Task: estimate the r2SCAN result for an O atom (bonded to 2 Ga and 1 Zn at 1.83 to 1.92 Å) in InGaZnO4 in a low-density amorphous state at 4.75 g/cm³ (defect-free, quenched sample 5) (remark: such values missed their lab check; a learned potential made the glass).
Answer: NQCC C_Q for ¹⁷O 5.45 MHz and asymmetry η_Q of the quadrupole coupling tensor 0.40